{"formula": "Rb2KZrSeClF4", "sg": "No. 44", "xc": "DFT (r2SCAN)", "magnetic moment per atom [Bohr magnetons per atom]": 0.00}
{"formula": "Ni2In2O5", "sg": "No. 12", "xc": "r2SCAN+U", "magnetic moment per atom [Bohr magnetons per atom]": 0.00}
{"formula": "Li2CuFeRh4O9", "sg": "No. 160", "xc": "r2SCAN+U", "remark": "the magnetic order is undecided", "magnetic moment per atom [Bohr magnetons per atom]": 0.00}
{"formula": "Ti3Mn6Al2Si2", "sg": "No. 166", "xc": "DFT (PBEsol)", "remark": "the magnetic order is undecided", "magnetic moment per atom [Bohr magnetons per atom]": 0.31}
{"formula": "ScIn5O4", "sg": "No. 10", "xc": "DFT (r2SCAN)", "magnetic moment per atom [Bohr magnetons per atom]": 0.00}
{"formula": "BiRuF7", "sg": "No. 87", "xc": "r2SCAN+rVV10", "remark": "the magnetic order is undecided", "magnetic moment per atom [Bohr magnetons per atom]": 0.22}
{"formula": "Cs2Co3FeTe4", "sg": "P1", "xc": "DFT (r2SCAN)", "magnetic moment per atom [Bohr magnetons per atom]": 0.00}
{"formula": "Hf2Ga2N", "sg": "No. 2", "xc": "DFT (r2SCAN)", "magnetic moment per atom [Bohr magnetons per atom]": 0.00}
{"formula": "Cs2AgRhCl6", "sg": "Fm-3m", "xc": "HSEsol", "magnetic moment per atom [Bohr magnetons per atom]": 0.00}
{"formula": "Hf2TiN4", "sg": "No. 91", "xc": "DFT (r2SCAN)", "magnetic moment per atom [Bohr magnetons per atom]": 0.00}
{"formula": "Ag4PtSe3", "sg": "No. 147", "xc": "r2SCAN+rVV10", "magnetic moment per atom [Bohr magnetons per atom]": 0.00}
{"formula": "SiSe4", "sg": "Iba2", "xc": "r2SCAN+rVV10", "magnetic moment per atom [Bohr magnetons per atom]": 0.00}
{"formula": "Fe5N", "sg": "No. 10", "xc": "DFT (r2SCAN)", "magnetic moment per atom [Bohr magnetons per atom]": 2.27}
{"formula": "Ag4MnO3S", "sg": "No. 6", "xc": "r2SCAN+rVV10", "magnetic moment per atom [Bohr magnetons per atom]": 0.00}
{"formula": "YHfSnN3", "sg": "No. 11", "xc": "r2SCAN+rVV10", "magnetic moment per atom [Bohr magnetons per atom]": 0.00}
{"formula": "ZrSeF2", "sg": "No. 139", "xc": "r2SCAN+rVV10", "magnetic moment per atom [Bohr magnetons per atom]": 0.00}
{"formula": "Ag2ScInTe4", "sg": "No. 82", "xc": "r2SCANh", "magnetic moment per atom [Bohr magnetons per atom]": 0.00}
{"formula": "AgGaS2", "sg": "No. 10", "xc": "DFT (r2SCAN)", "magnetic moment per atom [Bohr magnetons per atom]": 0.00}
{"formula": "AsTeCl", "sg": "No. 186", "xc": "r2SCAN+rVV10", "magnetic moment per atom [Bohr magnetons per atom]": 0.00}
{"formula": "Mn5AgAs2", "sg": "No. 59", "xc": "r2SCAN+rVV10", "magnetic moment per atom [Bohr magnetons per atom]": 0.12}
{"formula": "Sc4As2S3", "sg": "P21/m", "xc": "r2SCAN+rVV10", "magnetic moment per atom [Bohr magnetons per atom]": 0.00}
{"formula": "ErFe3B2", "sg": "No. 191", "xc": "DFT (r2SCAN)", "remark": "4f moments left out", "magnetic moment per atom [Bohr magnetons per atom]": 0.00}
{"formula": "Rb2Fe2O3", "sg": "No. 8", "xc": "r2SCAN+U", "magnetic moment per atom [Bohr magnetons per atom]": 0.00}
{"formula": "LiBH4", "sg": "P42/m", "xc": "DFT (r2SCAN)", "magnetic moment per atom [Bohr magnetons per atom]": 0.00}